We ran transition-state theory on optB88-vdW//r2SCAN+rVV10 (no better than guessing on published processes) on the initial uptake of tetrakis(dimethylamido)molybdenum after the inhibitor bis(dimethylamino)dimethylsilane (100 Pa; a full layer wherever it stays) on bare Mo(110) versus amorphous Si3N4 with 4.3 NH2 and 4.3 NH per nm² (precursor at 10 Pa) (remark: r2SCAN+rVV10 missed its lab check on sticking probabilities; first steps on ideal surfaces, not a film's selectivity; one patch of a glass that a learned potential made; the reference surface relaxed to a lower form; the slab has a lower form; this approach missed its lab check on selectivity; uptake on Mo(110) may be too high) and found that its log10 of the Mo(110)/Si3N4 uptake rate ratio at 150 °C is -15.9, its log10 of the Mo(110)/Si3N4 uptake rate ratio at 250 °C is -13.4 and its log10 of the Mo(110)/Si3N4 uptake rate ratio at 350 °C is -11.6.